SO2 adsorbed on α-cristobalite SiO2(101) with 2.4 –OSi(CH3)3 and 2.4 –OH per nm², coverage 0.61 per nm², reacted: CH3SO2 (with CH3 from the surface, on Si)
functional: RPBE-D3//r2SCAN+rVV10
remark: not checked against measurements; one of several forms of this termination; other products may be lower
reactive adsorption energy from the gas (negative if exothermic): -0.95 eV